Computed values

crystal; symmetry; case; method; calculated bandgap [eV]
WCo3Al2; P4/mmm; under biaxial strain of -0.75% in the (001) plane; DFT-HSE06; 0.00
K2SbO3F; I4mm; -; AM05; 0.98